Calculated properties

Calculations on wurtzite-stannite Cu2ZnGeS4 (at T = 300 K) with r2SCAN yield a κ_lat of 8.6 W/m-K, a lattice thermal conductivity without isotope scattering of 8.7 W/m-K, a κ_lat (grain size 100 nm) of 3.5 W/m-K, a lattice thermal diffusivity αL of 4.3 mm²/s, an isochoric heat capacity per unit volume of 2.02 MJ/(m³ K) and a heat-capacity-weighted anharmonic phonon linewidth as a percentage of frequency of 2.6.
Calculations on Co1 O6 Ti1 Y2 [P21/c, No. 14] with r2SCAN+U and HSE06 yield a static dielectric constant of 24.